Calculated properties

(111) GaTl2LiF6 surface (Fm-3m) by DFT-r2SCAN → ionization energy 6.23 eV
(0001) nickel stannate surface (R-3) by r2SCAN+rVV10 → ionization energy 5.63 eV
(010) SnZrO4 surface (Cmmm) by DFT-r2SCAN → ionization energy 7.68 eV
(110) ZnSi2PN5 surface (Cmc21) by DFT-r2SCAN → ionization energy 5.92 eV
(11-20) ordered Mg0.8Cd0.2Se surface (P3m1) by r2SCAN+rVV10 → ionization energy 6.21 eV
(010) PaLiO3 surface (Cmcm) by DFT-r2SCAN → ionization energy 5.00 eV
Sr2HgAs2 (Cmc21), (130) surface by r2SCAN+rVV10 → ionization energy 3.44 eV
(10-1) ordered NaSn0.5Ge0.5I1.5Br1.5 surface (P21/m) by r2SCAN+rVV10 → ionization energy 6.10 eV